Simulation summary

- ZnMe2 adsorbed on hydroxylated monoclinic HfO2(-111), with 2.3 terminal OH and 2.3 bridging OH per nm², not dissociated, surface concentration 0.76E14 cm-2: r²SCAN+rVV10 shortest Zn(adsorbate)-Hf(surface) bond length 2.86 Å, shortest C(adsorbate)-Hf(surface) bond length 2.58 Å, shortest Zn(adsorbate)-O(surface) bond length 2.12 Å, maximum adsorption-induced Zn–C bond length change 0.129 Å